crystal & case & theory & remark & result \\
\hline
thermal ALD of CoAl on Al/Co-terminated CoAl(110) from Co(acac)3, then AlH3(N(CH3)3) & doses: 10 Pa for 2 s then 100 Pa for 10 s, with 5 s purges, acac: acetylacetonate & a mean-field microkinetic model on rev-vdW-DF2 (worse than guessing on published processes) & this model missed its lab check; the model has no sink for the precursor's carbon, so any that stays limits growth; the cycles deposit an excess of the co-reactant's metal, with solid C favoured; the co-reactant alone keeps depositing its own metal & net growth per cycle (GPC) of Co at 400 °C 0.041 atoms/nm² \\
thermally driven ALD of Co on Co(0001) with cobalt 2,4-pentanedionate, Co(C5H7O2)2, followed by H$_2$O & doses: 10 Pa for 2 s then 100 Pa for 10 s, with 5 s purges, acac: acetylacetonate & a mean-field microkinetic model on rev-vdW-DF2 (worse than guessing on published processes) & this model missed its lab check; may miss an oxide, with no Hubbard U; the model has no sink for the precursor's carbon, so any that stays limits growth; saturation is unsure, as dense layers rebuild the surface; no growth of Co, with solid C favoured; that may be false, as this functional puts deposition too far uphill & net growth per cycle (GPC) of Co at 100 °C 0.00 atoms/nm² \\
Co(iPr-AMD)2/SiH$_2$I$_2$ thermal ALD of CoSi$_2$ on Si-terminated CoSi$_2$(111) & doses: 10 Pa for 2 s then 100 Pa for 10 s, with 5 s purges, iPr-amd: N,N'-diisopropylacetamidinate & a mean-field microkinetic model on rev-vdW-DF2 (worse than guessing on published processes) & this model missed its lab check; growth from the precursor alone may be false; the precursor already loosens a ligand as it lands; the model has no sink for the precursor's carbon, so any that stays limits growth; saturation is unsure, as dense layers rebuild the surface; no growth of CoSi2, with solid C favoured; that may be false, as this functional puts deposition too far uphill & net growth per cycle (GPC) of Co at 200 °C 0.0058 atoms/nm²; net growth per cycle (GPC) of Si at 200 °C 0.035 atoms/nm² \\